Computed values

At the r²SCAN level, indium-doped cubic ZnS (space group F-43m), 6.25% Zn-site substitution, 1.6×10²¹ cm⁻³ (periodic dopants in the neutral charge state, lattice vectors of the r2SCAN-relaxed undoped host, spin-orbit effects omitted) (remark: not checked against measurements; its carriers are neither clearly free nor bound) shows a mean energy of the minority-spin In s level in the conduction band (above the valence band edge) of 3.09 eV, a bottom of the minority-spin In s level in the conduction band (above the valence band edge) of 2.81 eV, a top of the minority-spin In s level in the conduction band (above the valence band edge) of 3.15 eV, a filling of the minority-spin In s level in the conduction band of 0.0 % and a share on In of the minority-spin In s level in the conduction band of 45 %.